Computed values

| Formula | Symmetry | Case | Theory | Remark | Calculated bandgap energy [eV] |
|---|---|---|---|---|---|
| MnFe₂PdNi₈ | P4mm | uniaxial ε_[001] = +1.5%, ε⊥ = 0 | PBE | - | 0.00 |
| LaInSb | I4₁md | at 0.5 GPa | LDA+SOC | - | 0.00 |
| ordered Mg₂Si₀.₅Ge₀.₅ | P4/mmm | - | revPBE | doubtful: the gap is so narrow that the bands may be crossed or inverted | 0.10 |
| cubic FeZrF₆ | - | - | PBE | - | 0.00 |